According to PBEsol, SnSi₁₁ [C222, no. 21] has a formation energy from the elements of 0.22 eV per atom.